Computed values

A surface Zn atom (bonded to 3 O, and to 2 F of the adsorbate; 3.1 Å below the adsorbate-free surface's top heavy atom) beside reacted F2 (split into F (on Ga and Zn) and F (on Zn)) on InGaZnO4 (amorphous, bare surface) (adsorption density 0.86 nm⁻²) was studied in HSE06 ΔSCF on r2SCAN+rVV10 geometries (remark: its lab check passed, but had no case like this; one small patch, and a learned potential made the glass; its calibration, in a metal, may not carry over; other products may be lower), where its core-level Zn 2p3/2 binding energy (from the vacuum level of the adsorbate-free surface, calibrated to one measured line) equals 1027.78 eV. Within r2SCAN ΔSCF on r2SCAN+rVV10 geometries, a surface Zn atom (bonded to 4 O; 1.2 Å below the adsorbate-free surface's top heavy atom; one of 3 alike) beside reacted SiCl4 (split into Cl3Si (on O) and Cl (on Zn)) on hydroxylated wurtzite ZnO(0001), with 5.6 bridging OH per nm² (coverage 0.92 per nm²) (remark: its lab check passed, but had no case like this; the slab has an unscreened polarization field; the slab's own field lowers the top's lines by roughly 0.2 eV against the substrate's; its calibration, in a metal, may not carry over; other products may be lower) is found to have a core-level Zn 2p3/2 binding energy (from the vacuum level of the adsorbate-free surface, calibrated to one measured line) of 1024.63 eV.